Calculated properties

| Formula | Space group | System | Theory | Remark | Result |
|---|---|---|---|---|---|
| tantalum nitride | P-6m2, #187 | Bi_N center | optB86b-vdW on r2SCAN geometries | not checked against measurements | solution energy (against bulk Bi and N2) 13.71 eV |
| tantalum disilicide | P6222, #180 | bound N–vacancy pair, with the vacancy on the Ta site,, N coordinated by 4 Si, vacancy formation energy included, N from NH3 releasing H2, removed Ta referenced to elemental Ta | r2SCAN+rVV10 on rescaled r2SCAN geometries | not checked against measurements | solution energy (without zero-point energy) 5.11 eV; solution energy (with zero-point energy from r2SCAN) 4.68 eV |
| N5 Ta4 | I4/m, #87 | Os_Ta center, chemical potentials bounded by the elemental phases or spontaneous vacancy formation, competing compounds not considered | DFT (r2SCAN) | not checked against measurements | solution energy (Ta-rich, Os from bulk Os) 4.61 eV; solution energy (N-rich, Os from bulk Os) 2.65 eV |
| Ru1 Ti1 | Pm-3m, #221 | Na_Ti center | RPBE on r2SCAN geometries | not checked against measurements; may not be converged with the cell's size | solution energy (against bulk Na and bulk Ti) 3.40 eV |